Simulation summary

ordered Hf0.5Ti0.5N (No. 59), neutral V_Ti defect, 32-atom host supercell by GGA-PBEsol -> mean radial shift ⟨Δr⟩ of the defect's first neighbours (negative if inward) 0.056 Å, maximum atomic displacement in the host lattice 0.105 Å
anti-CdI2-type disilver monofluoride, neutral V_Ag defect, 27-atom host supercell by GGA-PBEsol -> mean radial shift ⟨Δr⟩ of the defect's first neighbours (negative if inward) 0.035 Å, maximum atomic displacement in the host lattice 0.071 Å
ZrSnS2Se2 (Pm), neutral Sn-on-Se antisite (next to 2 Sn and 1 Zr), 24-atom cell by PBE+D3(BJ) -> mean radial shift ⟨Δr⟩ of the defect's first neighbours (negative if inward) 0.112 Å, maximum atomic displacement in the host lattice 0.423 Å
rock-salt ZrN (Fm-3m), neutral N vacancy, 32-atom cell by GGA-PBEsol -> mean radial shift ⟨Δr⟩ of the defect's first neighbours (negative if inward) 0.052 Å, maximum atomic displacement in the host lattice 0.052 Å
MgZn2Se3 (P3m1), neutral Zn-on-Mg antisite, 24-atom cell by r²SCAN -> mean radial shift ⟨Δr⟩ of the defect's first neighbours (negative if inward) -0.073 Å, maximum atomic displacement in the host lattice 0.094 Å
Cd3Hg2Se2Te3 (Cm), neutral Te-on-Se antisite (next to 4 Cd), 30-atom cell by GGA-PBEsol -> mean radial shift ⟨Δr⟩ of the defect's first neighbours (negative if inward) 0.133 Å, maximum atomic displacement in the host lattice 0.153 Å
TaWMo2N4 (No. 156), neutral Mo_W defect, 32-atom host supercell by GGA-PBEsol -> mean radial shift ⟨Δr⟩ of the defect's first neighbours (negative if inward) 0.008 Å, maximum atomic displacement in the host lattice 0.015 Å
TiNb2TaSi4 (Pmm2), neutral Ti-on-Nb antisite (next to 6 Si and 4 Ti), 32-atom cell by GGA-PBEsol -> mean radial shift ⟨Δr⟩ of the defect's first neighbours (negative if inward) -0.027 Å, maximum atomic displacement in the host lattice 0.080 Å
Ge7Si5 (No. 1), neutral V_Ge defect (next to 2 Ge and 2 Si), 36-atom host supercell by GGA-PBEsol -> mean radial shift ⟨Δr⟩ of the defect's first neighbours (negative if inward) -0.431 Å, maximum atomic displacement in the host lattice 0.682 Å
ordered In0.5Ga0.5N (No. 156), neutral V_In defect (site 1 of 2), +2.4% biaxial strain in the (0001) plane of the ordered structure, 32-atom supercell by GGA-PBEsol -> mean radial shift ⟨Δr⟩ of the defect's first neighbours (negative if inward) 0.150 Å, maximum atomic displacement in the host lattice 0.201 Å
MoSSe (No. 8), neutral V_Mo defect (site 2 of 3), 27-atom host supercell by PBE+D3(BJ) -> mean radial shift ⟨Δr⟩ of the defect's first neighbours (negative if inward) -0.022 Å, maximum atomic displacement in the host lattice 0.241 Å
ordered Si0.5Ge2.5N4 (No. 6), neutral V_N defect (site 1 of 8), 28-atom host supercell by GGA-PBE -> mean radial shift ⟨Δr⟩ of the defect's first neighbours (negative if inward) -0.074 Å, maximum atomic displacement in the host lattice 0.328 Å